DFT results

compound  space group  functional  remark  E_form [eV atom⁻¹]
hexagonal GaInO3  #194  RPBE  doubtful: it includes the strain energy of another functional's geometry  -1.49